Calculated properties

gas-phase dissociative ionization e⁻ + acnac → CH3NCCHC(O)CH3⁺ + CH3 + 2 e⁻, parent molecule: the neutral radical of the 4-methylamino-3-penten-2-onato ligand by r2SCAN-D4//ωB97X-D3(BJ) (remark: not checked against measurements) => thermodynamic energy threshold E_thr at 0 K 9.52 eV
the gas-phase dissociative electron attachment e⁻ + Si(OH)2(OEt) → Si(OH)(OEt) + OH⁻ by CCSD(T)//ωB97X-D3(BJ) (remark: not checked against measurements) => thermodynamic energy threshold E_thr at 0 K 1.60 eV
the gas-phase dissociative ionization e⁻ + TaCl5(NCMe) → TaCl4(NCMe) + Cl⁺ + 2 e⁻, NCMe: acetonitrile by ωB97M-V//ωB97X-D3(BJ) (remark: not checked against measurements) => thermodynamic energy threshold E_thr at 0 K 16.47 eV
gas-phase dissociative ionization e⁻ + BH3(NMe3) → BH3⁺ + NMe3 + 2 e⁻ by CCSD(T)//ωB97X-D3(BJ) (remark: not checked against measurements) => thermodynamic energy threshold E_thr at 0 K 13.56 eV
gas-phase dissociative electron attachment e⁻ + Ta(NMe2) → Ta⁻ + NMe2 by CCSD(T)//ωB97X-D3(BJ) (remark: not checked against measurements; an atom's spin-orbit lowering may be too small) => thermodynamic energy threshold E_thr at 0 K 3.58 eV
the gas-phase dissociative electron attachment e⁻ + SiEtF → SiF⁻ + C2H5 by CCSD(T)//ωB97X-D3(BJ) (remark: not checked against measurements) => thermodynamic energy threshold E_thr at 0 K 2.20 eV
the gas-phase dissociative electron attachment e⁻ + NiF(dmap) → Ni(dmap) + F⁻, dmap: 1-dimethylamino-2-propoxo by B2GP-PLYP-D3(BJ)//ωB97X-D3(BJ) (remark: not checked against measurements; spin-contaminated; an electronic state is unsure) => thermodynamic energy threshold E_thr at 0 K 2.58 eV
the gas-phase ion-pair formation e⁻ + As(SiH3)3 → As(SiH3)2⁻ + SiH3⁺ + e⁻ by B2GP-PLYP-D3(BJ)//ωB97X-D3(BJ) (remark: not checked against measurements) => thermodynamic energy threshold E_thr at 0 K 8.79 eV
the gas-phase dissociative electron attachment e⁻ + ZnF(OH) → Zn(OH) + F⁻ by CCSD(T)//ωB97X-D3(BJ) (remark: not checked against measurements) => thermodynamic energy threshold E_thr at 0 K 2.03 eV
gas-phase dissociative electron attachment e⁻ + MoO2(Me-amd) → MoO2⁻ + Me-amd, Me-amd: N,N'-dimethylacetamidinato by r2SCAN-D4//ωB97X-D3(BJ) (remark: not checked against measurements) => thermodynamic energy threshold E_thr at 0 K 2.92 eV
gas-phase EI fragmentation pathway AsCl2 + e⁻ → AsCl + Cl⁺ + 2e⁻ by B2GP-PLYP-D3(BJ)//ωB97X-D3(BJ) (remark: not checked against measurements) => thermodynamic energy threshold E_thr at 0 K 15.99 eV
the gas-phase dissociative ionization e⁻ + AlH2(nPr) → AlH(nPr)⁺ + H + 2 e⁻ by CCSD(T)//ωB97X-D3(BJ) (remark: not checked against measurements) => thermodynamic energy threshold E_thr at 0 K 9.86 eV